MgHg2ZnO4 in Pmmm, under 3 GPa pressure
functional: WC
calculated band gap: 0.00 eV

LaLuO3 (lanthanum lutetium oxide) in P3m1, at the lattice parameters of LaScO3
functional: HSE03
calculated band gap: 5.38 eV
experiment: unstrained LaLuO3 (perovskite, Pnma): optical gap 5.6 eV

InGa2PAs2 in P3m1
functional: r2SCANh
calculated band gap: 0.70 eV

W3Ru2Al3 in Pmm2, at the lattice parameters of Ti3Ru2Al3
functional: revTPSS
calculated band gap: 0.00 eV